HSE06 gives Pt substituting for In in CdIn2O4 (space group I41/amd) (1 in 8) (remark: doubtful) a total spin magnetic moment of the cell of 0.250 Bohr magnetons and a largest local spin magnetic moment μ_spin of 0.115 Bohr magnetons.
r2SCAN+D3(BJ) gives a nitrogen substitutional on oxygen in cubic Ba₂RuInO₆ (space group Fm-3m, no. 225) (1 in every 18 substituted) (remark: not the ground state) a total spin magnetic moment of the cell of 6 Bohr magnetons and a largest local spin magnetic moment μ_spin of 1.737 Bohr magnetons.
r²SCAN gives Nb substituting for Ga in chalcopyrite AgGaS2 (space group I-42d) (1 in 8) a total spin magnetic moment of the cell of 2 Bohr magnetons and a largest local spin magnetic moment μ_spin of 1.196 Bohr magnetons.
optB88-vdW predicts that a platinum substitutional on iron (site 2 of 4) in tetragonal MnFe₄PdNi₄ (space group P4mm, no. 99) (x_Pt = 25%) (remark: doubtful) has a total spin magnetic moment of the cell of 14.25 Bohr magnetons.